First-principles data

Task: estimate the PBEsol result for NaBaHgBi (F-43m) (biaxially strained by +1.5% in the (111) plane, cell otherwise fixed) (remark: doubtful).
Answer: electron effective mass 0.16 mₑ

Task: estimate the HSE06 result for Cs2Ag2HfS4 (C222).
Answer: electron effective mass 0.36 mₑ

Task: estimate the mBJ result for B7NP6 (I-4m2) (biaxially strained by +3% in the (001) plane, cell otherwise fixed).
Answer: electron effective mass 0.42 mₑ

Q: What does rev-vdW-DF2 give for HgS (Pnma)?
A: The electron effective mass is 0.32 mₑ.
When HgS (β, F-43m) is measured, the electron mass is 0.028 m_e.

Q: What does r²SCAN give for In3ScO6 (R-3) (in the Y3ScO6 lattice)?
A: The electron effective mass is 0.24 mₑ.

Q: What does PBEsol give for MgV2O5 (Cmcm) (P = 3 GPa) (remark: doubtful)?
A: The electron effective mass is 2.20 mₑ.

Task: estimate the PBEsol result for Ca2LaCuSe4 (Cmmm).
Answer: electron effective mass 0.53 mₑ

Q: What does r2SCAN+D3(BJ) give for C4H10N2O4 (P2_12_12_1)?
A: The electron effective mass is 3.13 mₑ.